* Ni2SrP2 (space group I4/mmm, no. 139): rSCAN (remark: doubtful: it includes the strain energy of another functional's geometry) energy of formation -0.87 eV per atom